Simulation summary

Crystal; Space group; Method; EFG V_zz (Sb) [×10²¹ V/m²]; Sb quadrupolar asymmetry parameter η_Q; Sb quadrupolar coupling constant C_Q (absolute value) [MHz]; Position of the highest-frequency peak in the antimony NQR spectrum [MHz]; EFG V_zz (I) [×10²¹ V/m²]; I quadrupolar asymmetry parameter η_Q
monoclinic Ag3SbI2Cl6; C2/m; r2SCAN+rVV10; 1.08; 0.46; 14.2; 4.11; 28.2; 0.65